Simulation summary

Compound & Functional & Remark & Schottky barrier Φ$_n$ [eV] & Schottky barrier Φ$_p$ [eV] \\
\hline
Si(110) with an Er$_3$Si$_5$ overlayer, with segregated P & r²SCAN with HSE06 band edges & this method failed its lab check; 4f levels left out & 0.37 & 0.74 \\
ZnO(10$\bar{1}$0) with a PtTe$_2$ overlayer & r²SCAN with HSE06 band edges & this method failed its lab check & 1.25 & 1.25 \\